monoclinic NiP2 (space group No. 15), -1.5% (010) biaxial strain | GGA-PBEsol | lowest optical phonon at the zone centre (negative if imaginary) 98.01 cm⁻¹ | mean lattice thermal conductivity at 300 K 26.10 W/(m K) | mean lattice thermal conductivity at 300 K with a single isotope of each element 26.72 W/(m K)
AgTl2AsS2 (space group I-4m2), at 1 GPa | MACE-MPA-0 (machine-learned potential) | lowest optical phonon at the zone centre (negative if imaginary) 19.36 cm⁻¹
BaYNO (space group P4/mmm) | GGA-PBEsol | lowest optical phonon at the zone centre (negative if imaginary) -331.4 cm⁻¹
InAl2NAs2 (space group Cm), at 12 GPa | GGA-PBEsol | lowest optical phonon at the zone centre (negative if imaginary) 43.72 cm⁻¹
D022 Pd3Nb (space group No. 139), (110) biaxial strain, ε∥ = -1.5%, ε⊥ = 0 | PET-OMat-S (machine-learned potential) | lowest optical phonon at the zone centre (negative if imaginary) 153.5 cm⁻¹
sodium calcium hafnium telluride (Na2CaHfTe4) (space group No. 10), at 8 GPa | GGA-PBEsol (remark: doubtful: differences from other cells or methods may come from unequal k-meshes, smearings or other settings) | lowest optical phonon at the zone centre (negative if imaginary) 44.01 cm⁻¹
zinc-blende BeS, +1% uniaxial deformation along [001] | r²SCAN | lowest optical phonon at the zone centre (negative if imaginary) 551.7 cm⁻¹
barium lanthanum niobium oxide (Ba2LaNbO6) (space group No. 12), -1% uniaxial deformation along [100] | HSE | lowest optical phonon at the zone centre (negative if imaginary) 65.04 cm⁻¹
Mg2Zn2SSe3 (space group P3m1), +1% uniaxial strain along [11-20] | r²SCAN | lowest optical phonon at the zone centre (negative if imaginary) 40.43 cm⁻¹ | mean electronic relative permittivity 5.064 | long-wavelength refractive index (mean over directions) 2.250
MnSr2O2F2 (space group No. 139) | r²SCAN (remark: not the ground state; doubtful: the run may have ended in a false, metastable or unconverged electronic or spin state) | lowest optical phonon at the zone centre (negative if imaginary) 122.6 cm⁻¹
Ag2K6IBr3 (space group No. 5) | HSE | lowest optical phonon at the zone centre (negative if imaginary) 32.05 cm⁻¹
CsKPdGe2 (space group P-6m2), +1% biaxial strain in the (10-10) plane | GGA-PBEsol | lowest optical phonon at the zone centre (negative if imaginary) 21.62 cm⁻¹